DFT results

tetragonal HfO2, hafnium-site cobalt
functional: DD-RSH-CAM
remark: less sure for a partly filled d or f shell; this method missed its lab check
transition level above valence band (+4/-1): 2.15 eV
transition level below conduction band (+4/-1): 5.20 eV
transition level above valence band (-1/-2): 2.67 eV
transition level below conduction band (-1/-2): 4.68 eV
transition level above valence band (-2/-3): 6.51 eV
transition level below conduction band (-2/-3): 0.84 eV